Task: estimate the optB88-vdW on rev-vdW-DF2 geometries result for an ordered monolayer of the thiol C4H10S (R-SH → RS* + H*, R = butyl, H* on a surface anion) on bare rutile TiO2(110) (2.61 molecules per nm², 1 per cell) (remark: this kind of calculation missed its lab check; sensitive to the slab's thickness; such changes were mostly too negative).
Answer: change in work function on coating (the step in the vacuum level, with no band bending) -0.73 eV

Task: estimate the CCSD(T)//ωB97X-D3(BJ) result for the gas-phase dissociative ionization e⁻ + AlH(SiMe3) → Al(SiMe3) + H⁺ + 2 e⁻ (remark: not checked against measurements).
Answer: thermochemical threshold energy at 0 K 15.88 eV

Task: estimate the r²SCAN result for an O atom (bonded to 2 Ga and 1 Zn at 1.84 to 2.01 Å) in amorphous InGaZnO4 of low density (5.53 g/cm³) (defect-free, quenched sample 5) (remark: such values missed their lab check; a learned potential made the glass).
Answer: quadrupole coupling C_Q of ¹⁷O 4.54 MHz and field-gradient asymmetry η 0.25

Task: estimate the RPBE ΔSCF on r2SCAN+rVV10 geometries result for a surface Ir atom (bonded to H and 9 Ir, and to B of the adsorbate; 1.1 Å below the adsorbate-free surface's top heavy atom; one of 2 alike) beside reacted BH3 (split into B (on Ir and O), 2 × H (on Ir) and OH (with O from the slab, with no bond to the surface)) on Ir(111) slab with a p(2×2) array of O adatoms in threefold fcc positions (¼ monolayer) (adsorbed at an areal density of 0.98/nm²) (remark: its lab check passed, but had no case like this; other products may be lower).
Answer: core-level Ir 4f7/2 binding energy (from the Fermi level, calibrated to one measured line) 60.67 eV and core-level Ir 4f7/2 binding-energy shift (relative to the substrate's own line) -0.14 eV

Task: estimate the HSE06 on r2SCAN+rVV10 geometries result for a slab model of the orthorhombic Pca21 ZrO2 (001) surface (free-standing, 6 cation layers) (polar direction [001], NH3 taken up on top and bottom (2 each per 27 Å² cell), faces identified by the polarization of the freshly cut slab) (remark: not checked against measurements).
Answer: energy of the crystal that it was cut from relative to the bulk monoclinic (P21/c) phase 62.7 meV per cation

Task: estimate the ωB97M-V//ωB97X-D3(BJ) result for ion-pair production in the gas phase (e + NiHBr → NiH⁺ + Br⁻ + e) (remark: not checked against measurements).
Answer: thermochemical threshold energy at 0 K 8.10 eV

Task: estimate the LDA result for perovskite BaZrO3 ((001) film at -2% biaxial strain, space group I4/mcm) (remark: not checked against measurements).
Answer: strain energy relative to the stress-free cell 46.8 meV per formula unit and mean in-plane stress (positive if tensile) -6.0 GPa

Q: What does HSE06 on r2SCAN geometries give for a Ga atom (bonded to 4 O; 3.95 Å from the defect) at an O vacancy holding two H (charge +2; as one H on metal and a hydroxyl; the missing O was bonded to 2 Ga and 1 Zn; nearest metals Ga at 1.8 Å, Zn at 1.9 Å, Ga at 2.0 Å, Ga at 3.2 Å and Ga at 3.4 Å) in a-InGaZnO (In:Ga:Zn = 1:1:4) (remark: such values missed their lab check; a learned potential made the glass)?
A: The quadrupole coupling C_Q of ⁷¹Ga is -26.8 MHz.

Task: estimate the r2SCAN-D4//ωB97X-D3(BJ) result for the gas-phase dissociation PtCp(OH) → PtCp + OH (remark: not checked against measurements).
Answer: bond dissociation energy at 0 K 3.79 eV

Q: What does transition-state theory on HSE06-D3(BJ)//r2SCAN+rVV10 give for the reaction O-H* + HfI4 → O-HfI3* + HI at a full inhibitor layer of (dimethylamino)trimethylsilane (bound by SiMe3(NMe2) + H* → SiC3H9* + C2H7N; 2.8 per nm²), less one molecule per cell, on amorphous SiO2 with 4.1 OH per 100 Å² of surface (1.45 nm² slab cell, gas phase at 10 Pa) (remark: not checked against measurements; one patch of a glass that a learned potential made; the slab has a lower form; with estimated vibrations)?
A: The Arrhenius activation energy of the reaction from the adsorbed state (250 °C) is 0.74 eV, the log10 of the rate constant of the reaction from the adsorbed state in s⁻¹ (250 °C) is 6.0, the log10 of the reverse rate constant in s⁻¹ (250 °C) is 8.5, the Arrhenius activation energy of desorption of the gaseous product (250 °C) is 0.37 eV, the log10 of the rate constant of desorption of the gaseous product in s⁻¹ (250 °C) is 11.5 and the log10 of the reaction probability per collision (250 °C) is -1.9.

Task: estimate the r2SCAN ΔSCF result for a Ti atom (bonded to 5 N at 1.91 to 2.21 Å; 2.0 Å from the defect's centre; in the electrode's outer plane against the amorphous HfO2) at an O vacancy (2.1 Å into the amorphous HfO2 from the electrode's outer plane) in a stack of amorphous HfO2 and amorphous SiO2 between TiN(001) electrodes with 1.7 more O per nm² (remark: atoms' shifts narrowly missed their lab check; one small model of the interface; includes a wider rearrangement of the stack; atoms move off their sites).
Answer: core-level Ti 2p3/2 binding energy (from the Fermi level, calibrated to one measured line) 455.42 eV and core-level Ti 2p binding-energy shift (relative to the mean line inside the electrode without the defect) 0.29 eV

Task: estimate the HSE result for Va(In) in bixbyite In2O3 (6-fold O-coordinated In site, mean distance 2.19 Å, total magnetic moment 1 μB for q = 0 and 0 μB for q = -1) (remark: one charge is never the lowest (negative U); a lower electronic state was found; such values missed their lab check).
Answer: relaxation energy (charge 0, from the geometry of charge -1) 1.41 eV, Huang Rhys factor (charge 0, from the geometry of charge -1) 41, effective phonon energy (charge 0, along the 0/-1 configuration coordinate) 31 meV, relaxation energy (charge -1, from the geometry of charge 0) 1.46 eV, Huang Rhys factor (charge -1, from the geometry of charge 0) 45 and effective phonon energy (charge -1, along the 0/-1 configuration coordinate) 30 meV